DFT results

crystal	symmetry	functional	remark	enthalpy of formation [eV/atom]
ZnGa<sub>2</sub>Po<sub>2</sub>Te<sub>2</sub>	C2, no. 5	PET-MAD-S 1.6 (machine-learned potential)	-	-0.36
WMo<sub>2</sub>SSe<sub>5</sub>	Cm, no. 8	r²SCAN+rVV10	-	-0.76
FeNi3B2	C2	hybrid DFT (HSE06)	doubtful: it includes the strain energy of another functional's geometry	-0.19
Zr-Ta-Fe compound Zr<sub>2</sub>TaFe	P4mm, no. 99	hybrid DFT (HSE06)	doubtful: it includes the strain energy of another functional's geometry	0.10
barium gold zinc germanide (Ba<sub>2</sub>Au<sub>3</sub>Zn<sub>4</sub>Ge)	P-4m2, no. 115	DFT-LDA	doubtful: it includes the strain energy of another functional's geometry	-0.44
gadolinium palladium silicide (GdPd<sub>2</sub>Si)	Pnma, no. 62	hybrid DFT (HSE06)	doubtful: it includes the strain energy of another functional's geometry	-1.08
zinc hexafluorotitanate (ZnTiF<sub>6</sub>)	R-3, no. 148	DFT (r2SCAN)	-	-3.29
Fe-Co-Ni-Pd compound FeCo<sub>4</sub>NiPd<sub>2</sub>	Cm, no. 8	DFT (PBEsol)	-	0.08
Zr<sub>5</sub>C<sub>2</sub>N<sub>3</sub>	I4/mmm, no. 139	MACE-MPA-0 (machine-learned potential)	-	-1.43
CaYSe2F	P4/nmm	PET-MAD-S 1.6 (machine-learned potential)	-	-2.78
HfZr<sub>3</sub>Pt<sub>4</sub>Ga<sub>2</sub>Bi<sub>2</sub>	C2, no. 5	hybrid DFT (HSE06)	-	-1.06
lead cadmium zinc selenide (PbCdZn<sub>2</sub>Se<sub>4</sub>)	I-4, no. 82	hybrid DFT (HSE06)	-	-0.68